Crystal	Symmetry	Theory	Net magnetic moment [μB/atom]
magnesium zirconium nitride Mg$_2$Zr$_3$N$_5$	Immm	PBEsol	0.00
barium copper germanide BaCu$_9$Ge$_4$	I4/mcm	r2SCAN	0.00
AlSiP	R3m	r2SCAN	0.00
barium copper oxide BaCu$_3$O$_4$	Cmmm	r2SCAN+U+rVV10	0.00